Computed values

PBEsol run on tetragonal Al₂FeMn [P4/mmm], uniaxially strained by -1.5% along [100] finished: cell volume per atom = 12 Å³ per atom